Simulation summary

HSE06 run on Ag₂Te₃ (Fdd2), shear strain of +5.4% between the [001] and [100] directions finished: calculated band gap = 0.46 eV
DD-RSH-CAM run on C₂H₈CdI₂N₄Te₂ (P2₁/c) finished: calculated band gap = 4.20 eV
PBEsol run on Mn₂Mo₃ (P4/mmm) finished: calculated band gap = 0.00 eV
HSE06+D3(BJ) run on C₁₆H₁₀HgN₄O₂ (P-1), at p = 1 GPa finished: calculated band gap = 2.55 eV
r2SCAN run on hcp Ru (P6₃/mmc), +1.5% axial strain in the [11-20] direction finished: calculated band gap = 0.00 eV; vs lab value: unstrained Ru (hexagonal, P63/mmc): band gap 0 eV (a metal, no gap)
HSE06 run on Al₈As₃Sb₅ (R3m), ordered, space group R3m, 38% unlike pairs finished: calculated band gap = 1.11 eV
r2SCAN+rVV10 run on C2H3P (Cmc21) finished: calculated band gap = 3.54 eV
HSE06 run on GaKGeO₄ (I-4) finished: calculated band gap = 5.37 eV